DFT results

| Compound | System | Method | Remark | Segregation energy at the most favourable site relative to the corresponding bulk RuAl site, negative if bound [eV] |
|---|---|---|---|---|
| substitutional S on Ru sites at the Σ3 (112)[11̄0] STGB in CsCl-structured RuAl | 1.15 solute atoms per nm² | PBEsol | not checked against measurements | -1.00 |